{"compound": "BaSeO3", "space_group": "P2_1/m, No. 11", "method": "HSE", "calculated smallest direct band-gap energy E_g,dir [eV]": 5.24}
{"compound": "Cs3AuO", "space_group": "Pm-3m, No. 221", "method": "HSE", "calculated smallest direct band-gap energy E_g,dir [eV]": 0.85}
{"compound": "KCaF3", "space_group": "Cmcm, No. 63", "method": "HSE", "calculated smallest direct band-gap energy E_g,dir [eV]": 9.02, "measured": "KCaF3 (Pnma): band gap = 10.86 eV"}
{"compound": "KBaScF6", "space_group": "P3", "method": "HSE", "calculated smallest direct band-gap energy E_g,dir [eV]": 9.29}